Computed values

bare W(110), isopropoxodimethylaluminium adsorbed on a full inhibitor layer of acetylacetone (enol) (bound by Hacac → C5H7O2* + ½ H2; 2.7 per nm²), 1.48 nm² cell
functional: r²SCAN+rVV10
remark: not checked against measurements
molecular adsorption energy (negative if bound): -0.60 eV

hawleyite (CdS), Cr interstitial (Cr_i), in the growth that favours it most, with chemical potentials relative to the elements of -0.35 eV for Cr
functional: r²SCAN with HSE06 band edges
remark: a lower state may be missing; not checked against measurements
formation energy E_f of the defect with charge +2 for a Fermi level at the top of the valence band: -1.10 eV
formation energy E_f of the defect with charge +1 for a Fermi level at the top of the valence band: -0.05 eV
defect formation enthalpy with the Fermi energy at midgap: 1.00 eV

amorphous oxide of In and Zn in the atomic ratio 1:1, Zn atom (bonded to 4 O; 2.89 Å from the defect) at interstitial H (charge -1; as H on metal; nearest metals Zn at 1.7 Å, Zn at 1.8 Å, In at 2.8 Å, Zn at 2.9 Å and Zn at 3.1 Å)
functional: DFT (r2SCAN)
remark: such values missed their lab check; a learned potential made the glass; usually not the lowest form at this charge
C_Q(⁶⁷Zn): 15.4 MHz
asymmetry parameter η of the electric field gradient tensor: 0.65

barium-doped ZrO2 in the polar Pca2_1 phase, Ba on 3.12% of cation sites with compensating V_O on 1.56% of O sites, (001) film at -2% biaxial strain, one quasi-random Zr31BaO63 cell, single domain, axis 1 the long one and 3 along the polarization as counted from fluorite
functional: r²SCAN+rVV10
remark: functionals disagree widely
electronic (clamped-ion) part of the piezoelectric coefficient e33: 0.64 C m⁻²
internal-strain term of e33: -1.68 C m⁻²